A Zn atom (bonded to 4 O; 3.42 Å from the defect) at interstitial H (charge -1; as a hydroxyl; nearest metals Ga at 2.4 Å, In at 2.6 Å, In at 2.7 Å, In at 2.7 Å and In at 3.2 Å) in amorphous In-Ga-Zn oxide (In:Ga:Zn = 10:1:1) was studied in HSE06 on r²SCAN geometries (remark: such values missed their lab check; a learned potential made the glass; metals trap two of the electrons, and in HSE06 such forms are almost never as stable as charge +1; includes a lasting rearrangement of the glass), where its electric quadrupole interaction constant C_Q(⁶⁷Zn) equals 39.8 MHz.

Within LAK on r²SCAN geometries, a Zn atom (bonded to 4 O; 2.39 Å from the defect) at interstitial H (charge +1; as a hydroxyl; nearest metals Zn at 2.4 Å, Zn at 2.4 Å, In at 2.5 Å, In at 2.6 Å and In at 2.7 Å) in amorphous In-Ga-Zn oxide (In:Ga:Zn = 2:1:3) (remark: such values missed their lab check; a learned potential made the glass) is found to have an electric quadrupole interaction constant C_Q(⁶⁷Zn) of 17.9 MHz.

Within r2SCAN, a Zn atom (bonded to 4 O at 1.89 to 2.09 Å) in amorphous In-Zn mixed oxide with a molar In-to-Zn ratio of 1:5 (defect-free, quenched sample 5) (remark: such values missed their lab check; a learned potential made the glass) is found to have an electric quadrupole interaction constant C_Q(⁶⁷Zn) of -21.6 MHz and an asymmetry parameter η of the electric field gradient tensor of 0.73.

A Zn atom (bonded to 4 O; 3.68 Å from the defect) at interstitial H (charge -1; as H on metal; nearest metals Zn at 1.6 Å, Zn at 1.7 Å, Ga at 2.8 Å, Ga at 3.3 Å and Zn at 3.4 Å) in amorphous Ga-Zn mixed oxide with a molar Ga-to-Zn ratio of 1:1 was studied in r2SCAN (remark: such values missed their lab check; a learned potential made the glass; usually not the lowest form at this charge; includes a lasting rearrangement of the glass), where its electric quadrupole interaction constant C_Q(⁶⁷Zn) equals 24.4 MHz and its asymmetry parameter η of the electric field gradient tensor equals 0.57.